Simulation summary

We ran r²SCAN on neutral Heᵢ in Ba₅LaO₆ (space group C2/m, No. 12) (36-site supercell) and found that its largest host-atom relaxation distance is 0.122 Å.

When CoRh₄PtNi₂ (space group Cm, No. 8) is calculated with r²SCAN, the magnetic moment per atom is 0.86 μ_B/atom.

When the (100) surface of LuScO3 (space group Pnma) (8.4 Å film) is calculated with vdW-DF-cx, the electron affinity (EA) is 2.60 eV.

We ran rev-vdW-DF2 on a 2D sheet of aluminum monoselenide (space group P6₃mc, No. 186) (1L) and found that its calculated energy band gap is 2.05 eV.